First-principles data

With vdW-DF-cx, we obtain for ordered AsTe0.5Se0.5 [P2_1/m, monoclinic] a net magnetic moment μ of 0.00 μB per atom.